Simulation summary

r2SCAN-D4//ωB97X-D3(BJ) run on gaseous GaCp, name: (cyclopentadienyl)gallium (remark: not checked against measurements) finished: vertical ionization energy = 8.79 eV, IP_ad = 8.22 eV
B2GP-PLYP-D3(BJ)//ωB97X-D3(BJ) run on gaseous AlH(NHtBu), name: (tert-butylamido)hydridoaluminium (remark: not checked against measurements) finished: vertical ionization energy = 7.37 eV, IP_ad = 6.20 eV, vertical electron affinity = 0.52 eV, adiabatic electron affinity (AEA) = 0.91 eV, vertical photodetachment energy of the anion = 1.25 eV